DFT results

Si(111):H (one H per top Si atom) plus 3.5 nm⁻² of extra H, recoil ejection of H from the surface, primary knock-on atom H in the topmost position, 1 H–Si bond to the slab, directed along the normal toward vacuum, 1.15 nm² cell, 0 K by DFT-r2SCAN (remark: Bader's method divides the host's own bonds unreliably) -> mean Bader charge ⟨q_Si⟩ of its bonding partners before the recoil 1.36 e